Simulation summary

[HSE06 + SOC] monoclinic HgCu2GeTe3S (space group Cm), n-type conduction: S at carrier concentration 1e+18 cm⁻³ and T = 600 K = -242 μV K⁻¹, S at carrier concentration 1e+19 cm⁻³ and T = 600 K = -193 μV K⁻¹, S at carrier concentration 1e+20 cm⁻³ and T = 600 K = -81 μV K⁻¹